At the scalar-relativistic r2SCAN level, an isolated pair of neutral Ba and Hg atoms (lowest electronic state found, spin-unrestricted) shows a net number of unpaired spins (1.5 Å apart) of 2, a net number of unpaired spins (1.6 Å apart) of 2, a net number of unpaired spins (1.8 Å apart) of 2, a net number of unpaired spins (2 Å apart) of 2, a net number of unpaired spins (2.2 Å apart) of 2 and a net number of unpaired spins (2.4 Å apart) of 2. According to scalar-relativistic r2SCAN, a pair of neutral Sb and Hf atoms in vacuum (spin treatment: unrestricted, state: lowest found) has a net number of unpaired spins (0.9 Å apart) of 1, a net number of unpaired spins (1 Å apart) of 1, a net number of unpaired spins (1.1 Å apart) of 3, a net number of unpaired spins (1.2 Å apart) of 3, a net number of unpaired spins (1.3 Å apart) of 3 and a net number of unpaired spins (1.4 Å apart) of 3. At the scalar-relativistic r2SCAN level, a pair of neutral Li and Cs atoms in vacuum (spin treatment: unrestricted, state: lowest found) shows a net number of unpaired spins (0.35 Å apart) of 2, a net number of unpaired spins (0.4 Å apart) of 2, a net number of unpaired spins (0.45 Å apart) of 0.00, a net number of unpaired spins (0.5 Å apart) of 0.00, a net number of unpaired spins (0.6 Å apart) of 2 and a net number of unpaired spins (0.7 Å apart) of 2. According to scalar-relativistic ωB97M-V, a free pair of neutral technetium atoms (spin treatment: unrestricted, state: lowest found) (remark: unlike r2SCAN's) has a net number of unpaired spins (0.45 Å apart) of 2 and a net number of unpaired spins (1.1 Å apart) of 2. According to scalar-relativistic r2SCAN, a pair of neutral Cd and Ta atoms in vacuum (spin treatment: unrestricted, state: lowest found) has a net number of unpaired spins (2.8 Å apart) of 5. At the scalar-relativistic Hartree-Fock level, a pair of neutral Al and Fe atoms in vacuum (spin treatment: unrestricted, state: lowest found) (remark: unlike r2SCAN's) shows a net number of unpaired spins (0.9 Å apart) of 3, a net number of unpaired spins (1 Å apart) of 3, a net number of unpaired spins (1.1 Å apart) of 5, a net number of unpaired spins (1.2 Å apart) of 5, a net number of unpaired spins (1.3 Å apart) of 5 and a net number of unpaired spins (1.4 Å apart) of 5. At the scalar-relativistic r2SCAN level, a pair of neutral Zr and Bi atoms in vacuum (spin treatment: unrestricted, state: lowest found) (remark: spin-contaminated, so the true ground state's may differ) shows a net number of unpaired spins (1.2 Å apart) of 1. According to scalar-relativistic LDA, an isolated pair of neutral F and K atoms (lowest electronic state found, spin-unrestricted) (remark: unlike r2SCAN's) has a net number of unpaired spins (0.125 Å apart) of 2, a net number of unpaired spins (0.15 Å apart) of 2, a net number of unpaired spins (0.2 Å apart) of 2, a net number of unpaired spins (0.25 Å apart) of 2, a net number of unpaired spins (0.3 Å apart) of 2 and a net number of unpaired spins (0.35 Å apart) of 2.